We ran r2SCAN on the (112) facet of Bi4InPd15 (P4/mmm) and found that its surface energy is 1.13 J/m2.
We ran r2SCAN on the (100) facet of pirquitasite (silver zinc tin sulfide) (I-4) and found that its surface energy is 0.54 J/m2.
When the (11-26) facet of Co2FeSc (R-3m) is calculated with r2SCAN, the surface energy is 2.20 J/m2.
We ran r2SCAN on the (101) facet of MgB2O4 (magnesium metaborate) (Pbcn) and found that its surface energy is 0.57 J/m2.
We ran r2SCAN on the (121) surface of ScMg3Au2 (Pmc21) and found that its surface energy is 1.07 J/m2.
When the (101) facet of InPdSr (Pnma) is calculated with r2SCAN+rVV10, the surface energy is 0.80 J/m2.
We ran r2SCAN on the (111) facet of Co16Zr6Ge7 (Fm-3m) and found that its surface energy is 2.04 J/m2.
When the (13-41) facet of CS14 (R-3m) is calculated with r2SCAN+rVV10, the surface energy is 0.16 J/m2.
We ran r2SCAN on the (10-12) facet of Pt3Y7 (P6_3mc) and found that its surface energy is 1.09 J/m2.
When the (10-1) facet of NbSn8Pb7Te16 (Cm) is calculated with r2SCAN+rVV10, the surface energy is 0.45 J/m2.
We ran r2SCAN+rVV10 on the (001) facet of LaTlTe4 (P4/nbm) (remark: may be polar) and found that its surface energy is 0.45 J/m2.
When the (11-21) facet of Ga2NiZr6 (P-62m) is calculated with r2SCAN, the surface energy is 1.73 J/m2.
We ran r2SCAN on the (100) surface of Ti3MoC3 (Cmcm) and found that its surface energy is 2.11 J/m2.
We ran r2SCAN on the (231) facet of ordered Ag2Te0.5Se2.5 (I4/m) and found that its surface energy is 0.37 J/m2.
When the (101) surface of YMg10Ag2 (Fmmm) is calculated with r2SCAN, the surface energy is 0.93 J/m2.
We ran r2SCAN on the (100) facet of CuPt2Tm (P4/mmm) and found that its surface energy is 1.77 J/m2.
When the (10-17) surface of Ni3Si4 (R-3m) (no spin) is calculated with r2SCAN, the surface energy is 1.48 J/m2.
When the (010) facet of Hf24Si15Sb (Imm2) is calculated with r2SCAN, the surface energy is 2.40 J/m2.
We ran PBEsol on the (0001) facet of GaTi2C MAX phase (P6_3/mmc) and found that its surface energy is 2.22 J/m2.
We ran r2SCAN+rVV10 on the (111) facet of BaS2 (barium disulfide) (C2/c) and found that its surface energy is 0.47 J/m2.
We ran r2SCAN on the (10-17) facet of Ta2Hf2C3 (R-3m) and found that its surface energy is 2.13 J/m2.
When the (130) facet of KFeF4 (potassium tetrafluoroferrate(III)) (Cmcm) is calculated with r2SCAN+U, the surface energy is 0.55 J/m2.
We ran r2SCAN on the (010) surface of Hf15PdC8N8 (P1) and found that its surface energy is 1.94 J/m2.
When the (10-1) facet of double perovskite IrMgCa2O6 is calculated with r2SCAN, the surface energy is 1.37 J/m2.
When the (001) facet of ZnNi12Cr3 (P4/mmm) is calculated with r2SCAN, the surface energy is 2.32 J/m2.
When the (100) facet of OsLaGe3 (I4mm) is calculated with r2SCAN, the surface energy is 1.23 J/m2.
When the (11-24) facet of ZnRbP (P6_3/mmc) is calculated with r2SCAN, the surface energy is 0.43 J/m2.
When the (101) facet of LaSiO (P4/nmm) is calculated with r2SCAN (remark: perhaps lowered by a distortion), the surface energy is 0.18 J/m2.
When the (10-10) surface of Bi6SbO12 (R-3) is calculated with PBEsol, the surface energy is 0.40 J/m2.
When the (101) facet of Al8Fe4Tb (I4/mmm) is calculated with r2SCAN, the surface energy is 1.85 J/m2.
When the (113) facet of MoTa2Ti3B4 (Amm2) is calculated with r2SCAN, the surface energy is 3.06 J/m2.
We ran r2SCAN+rVV10 on the (310) facet of Th3P4-type La3Te4 and found that its surface energy is 0.72 J/m2.